Ge(100)-(2×1):H,OH (one OH and one H per dimer, every OH on the same side of the row) after substituting Cl for 3.1 OH per nm², 1.28 nm² cell by r²SCAN+rVV10 (remark: this method missed its lab check on level shifts) → highest occupied level of the slab's upper half (relative to vacuum) -5.94 eV, lowest unoccupied level of the slab's upper half (relative to vacuum) -4.54 eV
InGaZnO₄ in P2/m, Ga-Li pair (Ga_Zn–Li_Zn), Ga and Zn ordered in rows, charge +1, spin 1/2, about C1 symmetry, nucleus: Ga with 5 O at 1.87 to 2.12 Å, 1.92 Å from the atom with the most spin by HSE06 (remark: the sign means little, as η is near 1) → quadrupole coupling eQVzz/h of ⁶⁹Ga 13.4 MHz, field-gradient asymmetry η 0.95
borosilicate glass with four B to 15 Si (modelled as Si30B8O72), one HF molecule, at one cell's lowest site, centred 2.53 Å from the nearest atom of the undisturbed glass, closest contact H to O 1.62 Å, at rest by r²SCAN+rVV10 (remark: the glass is a bond-switching model) → harmonic wavenumber of the guest with the glass held still (highest mode) 3350 cm-1, harmonic wavenumber of the guest with the glass held still (2nd highest mode) 820 cm-1, harmonic wavenumber of the guest with the glass held still (3rd highest mode) 720 cm-1, harmonic wavenumber of the guest with the glass held still (4th highest mode) 230 cm-1, harmonic wavenumber of the guest with the glass held still (5th highest mode) 130 cm-1, harmonic wavenumber of the guest with the glass held still (6th highest mode) 90 cm-1
missing O atom with H added, near the boundary of amorphous Al₂O₃ on amorphous SiO₂, 1.2 Å into the amorphous Al2O3 from interface 2 by r²SCAN (remark: one site in one model; a lower structure may be missing; the passivant doesn't stay bonded at the defect; includes a wider rearrangement of the stack; not checked against measurements) → binding energy (positive if bound) relative to a free H atom (charge +2 before and after) 1.43 eV